Calculated properties

Ir1 Mn3 (Pm-3m), neutral missing manganese atom (V_Mn), 32-atom simulation cell
functional: r²SCAN
mean outward relaxation of the nearest neighbours around the defect: -0.035 angstrom

germanium disulphide (GeS2) (Fdd2), (100) slab, 11.9 Å slab
functional: BEEF-vdW
remark: doubtful: the cells may differ in a second way, such as a distortion that only some of them made, so their differences needn't come from the stated change
IP: 6.5 eV

S1 Se1 W1 (Pm), ultrathin sheet, 1 ML
functional: rev-vdW-DF2
E_vac − E_CBM: 3.9 eV

Se8 V1 W3 (Pmm2), neutral missing tungsten atom (Va_W) (site 1 of 3), 24-atom simulation cell
functional: GGA-PBEsol
mean density of states in a window of roughly ±0.4 eV centred on E_F: 0.355 states/eV per atom

Ag2 Al1 In1 Pd2 Zr2 (P-4m2), neutral missing silver atom (V_Ag), 32-atom supercell, referenced to the pure elements
functional: r²SCAN
defect formation energy: 0.1 eV

La6 S8 Y1 (I4/mmm)
functional: HSEsol
mean density of states in a window of roughly ±0.4 eV centred on E_F: 0.362 states/eV per atom

Sr2P2O7 (C2/m)
functional: HSE
shortest nearest-neighbor distance: 1.515 angstrom

MgMoF6 (R-3)
functional: GGA-PBEsol
lattice parameter a: 5.552 angstrom
unit-cell parameter c: 13.62 angstrom

Si1 Ti5 (100) surface (Cmmm), 3.9 Å slab
functional: vdW-DF-cx
remark: doubtful: it includes the strain energy of another functional's geometry
surface energy σ: 2.1 J/m²

L12 PtNi3, substitutional arsenic on the platinum site (As_Pt), 1 in every 8 substituted
functional: GGA-PBEsol
substitutional energy: -0.4 eV

Al1 Cu1 W1 (11-20) surface (P3112), 8.8 Å slab
functional: HISS
vacuum work function: 4.4 eV

Ca1 Ir2 Nb2 (I4/mmm)
functional: r²SCAN
lattice parameter a: 4.458 angstrom
unit-cell parameter c: 10.36 angstrom

Cu2 Pd1 (001) surface (I4/mmm), 8.9 Å slab
functional: r²SCAN
average distance from each atom to its closest neighbor: 2.512 angstrom
height difference between the highest and lowest nuclei in the film: 7.420 angstrom
shortest nearest-neighbor distance: 2.454 angstrom

ordered Ga0.8Al0.2N (Imm2), substitutional arsenic on the nitrogen site (As_N) (next to 4 Ga), 1 in every 25 substituted
functional: GGA-PBEsol
substitutional energy: 3.1 eV

Al5 In1 N8 Sc2 (Pm), neutral missing aluminum atom (V_Al) (site 2 of 5), 32-atom supercell, referenced to the pure elements
functional: r²SCAN+D3(BJ)-ATM
remark: doubtful: it includes the strain energy of another functional's geometry
defect formation energy: 9.2 eV

Al6 La2 Pd5 Pt3 (Pm)
functional: SevenNet-0 (machine-learned potential)
S-wave velocity of the polycrystalline material: 1.661 km/s
θ_D from the mean sound velocity: 212.7 K